Computed values

rocksalt sodium bromide [Fm$\bar{3}$m], chlorine incorporated on the bromine sublattice, 1 out of 16 by PET-OMat-S (machine-learned potential) → substitution energy E$_{sub}$ -0.48 eV
MgSb$_2$Zr [R$\bar{3}$m], sulfur incorporated on the antimony sublattice, 1 out of 14 by DFT-PBEsol → substitution energy E$_{sub}$ -1.74 eV
PbPd$_6$Zn [P4/mmm], silver incorporated on the lead sublattice, 1 out of 4 by DFT-PBEsol → substitution energy E$_{sub}$ 1.11 eV
AsGa$_3$Sb$_2$ [P3m1], magnesium incorporated on the gallium sublattice (next to 3 As and 1 Sb), 1 out of 12 by DFT (LDA) → substitution energy E$_{sub}$ -0.18 eV